Q: What does hybrid DFT (HSE06) give for a (100)-oriented surface of SrMgAg5 (space group I-4m2) (thickness t = 3.6 Å) (remark: doubtful: it includes the strain energy of another functional's geometry)?
A: The surface energy σ is 0.82 J/m^2.

Q: What does AM05 give for a neutral Sc interstitial in Sc2S3 (space group R-3) (30-atom cell, S-rich) (remark: doubtful: it includes the strain energy of another functional's geometry)?
A: The energy of formation is 2.63 eV.